Computed values

Within r2SCAN+rVV10, monoclinic Cu2Sn2Cl7 (C2/m, monoclinic) is found to have a distance to the next valence band of its spin of 0.10 eV.
Within r2SCAN+rVV10, orthorhombic Tl2PuI2Br4 (Immm, orthorhombic) is found to have a distance to the next valence band of its spin of 0.02 eV.
orthorhombic CsScUSe5 (Cmcm, orthorhombic) was studied in r2SCAN+rVV10, where its distance to the next valence band of its spin equals 0.00 eV.
orthorhombic NaNi2CoF8 (Cmmm, orthorhombic) was studied in r2SCAN+U, where its distance to the next valence band of its spin equals 0.00 eV.